At the PBE level, Ta3VZr4C4N4 (space group P3m1) (remark: doubtful: it includes the strain energy of another functional's geometry) shows an energy of mixing from TaZrCN and VZrCN in the P3m1 structure of 4.213 meV/atom.